When tetragonal LaFe2P2 [I4/mmm, tetragonal] (external pressure of 6 GPa) is calculated with r²SCAN, the lowest optical phonon at the zone centre (negative if imaginary) is 138.5 cm⁻¹.

When trigonal Hf3C2 [P-3m1, trigonal] is calculated with HSE, the lowest optical phonon at the zone centre (negative if imaginary) is 93.15 cm⁻¹.